r²SCAN+rVV10 predicts that a shorted capacitor of polar (Pca21) Hf0.5Zr0.5O2 (111) between Ru(0001) electrodes (6 cation planes thick, ordered alloy, hcp Ru strained to fit the film, abrupt single-domain model, polarization counted from cubic fluorite, with 1 O removed for each outermost cation at its top interface) (remark: not checked against measurements) has a ΔΦ_Bn (mean of top and bottom interfaces, up minus down polarization) of -0.19 eV, an energy difference between polarization states (up minus down) of 0.23 J/m^2 and a top-contact voltage for zero energy difference between opposite polarizations, to linear order of -0.36 V.
TASK on r²SCAN+rVV10 geometries gives a shorted capacitor of polar (Pca21) Hf0.5Zr0.5O2 (001) between W(110) electrodes (8 cation planes thick, ordered alloy, bcc W strained to fit the film, abrupt single-domain model, polarization counted from cubic fluorite, with Al in place of all the outermost cations and 1/2 O removed for each outermost cation at its top interface) (remark: not checked against measurements) a ΔΦ_Bn (mean of top and bottom interfaces, up minus down polarization) of -0.77 eV.
LDA on r²SCAN+rVV10 geometries gives a P4mm BaTiO3(001) ferroelectric capacitor with RuO2-terminated SrRuO3(001) top and bottom electrodes in short circuit (17 cation planes thick, ending in BaO, cubic perovskite SrRuO3 strained to fit the film, abrupt single-domain model, with Ca in place of all the outermost cations at its top interface) (remark: not checked against measurements; sensitive to spin; a band edge may be pinned at the Fermi level; a band edge is near the Fermi level in r2SCAN+rVV10, so carriers may spill into the film) a ΔΦ_Bn (mean of top and bottom interfaces, up minus down polarization) of 0.05 eV.
LDA on r²SCAN+rVV10 geometries gives an orthorhombic (Pca2_1) Hf0.5Zr0.5O2(001) ferroelectric capacitor with Ti-terminated TiN(111) electrodes at zero bias (8 cation planes thick, ordered alloy, rock-salt TiN strained to fit the film, abrupt single-domain model, polarization counted from cubic fluorite, with Ti in place of all the outermost cations at its top interface) (remark: not checked against measurements; sensitive to spin) a ΔΦ_Bn (mean of top and bottom interfaces, up minus down polarization) of -0.09 eV.
PBEsol on r²SCAN+rVV10 geometries gives tetragonal (P4mm) PbTiO3(001) sandwiched between short-circuited Pt(001) electrodes (17 cation planes thick, ending in TiO2, fcc Pt strained to fit the film, abrupt single-domain model, with Hf in place of all the outermost cations at its top interface) (remark: not checked against measurements; a band edge may be pinned at the Fermi level) a ΔΦ_Bn (mean of top and bottom interfaces, up minus down polarization) of 0.78 eV.
r²SCAN+rVV10 predicts that a ferroelectric o-phase (Pca21) Hf0.5Zr0.5O2 (001) layer between two grounded Mo (110) contacts (8 cation planes thick, ordered alloy, bcc Mo strained to fit the film, abrupt single-domain model, polarization counted from cubic fluorite, with 1/2 O removed and 1/2 F added for each outermost cation at its top interface) (remark: not checked against measurements) has a ΔΦ_Bn (mean of top and bottom interfaces, up minus down polarization) of 0.10 eV, an energy difference between polarization states (up minus down) of -0.14 J/m^2 and a top-contact voltage for zero energy difference between opposite polarizations, to linear order of 0.13 V.
LDA on r²SCAN+rVV10 geometries predicts that a wurtzite Al0.67Sc0.33N(0001) film sandwiched between two Al(111) electrodes under short-circuit boundary conditions (8 cation planes thick, ordered alloy with zigzag chains of the rarer cation, fcc Al strained to fit the film, abrupt single-domain model, with 1/3 H added for each outermost cation at its top interface) (remark: not checked against measurements; an electrode reconstructed) has a ΔΦ_Bn (mean of top and bottom interfaces, up minus down polarization) of -0.22 eV and an energy difference between polarization states (up minus down) of -0.01 J/m^2.
r²SCAN+rVV10 predicts that a wurtzite Al0.67Sc0.33N(0001) film sandwiched between two Pt(111) electrodes under short-circuit boundary conditions (8 cation planes thick, ordered alloy with zigzag chains of the rarer cation, fcc Pt strained to fit the film, abrupt single-domain model, with 2/3 N added for each outermost cation at its top interface) (remark: not checked against measurements; an electrode reconstructed) has a ΔΦ_Bn (mean of top and bottom interfaces, up minus down polarization) of -0.21 eV, an energy difference between polarization states (up minus down) of -0.72 J/m^2 and a top-contact voltage for zero energy difference between opposite polarizations, to linear order of 0.34 V.